Crystal	Space group	Theory	Compression modulus [GPa]
ordered Na0.5Li0.5Te3	#156	r²SCAN+rVV10	45
RhSbO4	#65	DFT (r2SCAN)	225
Ca2HgAsP	Cmc21	r²SCAN+rVV10	53
protactinium manganese germanide PaMnGe	#12	DFT (r2SCAN)	125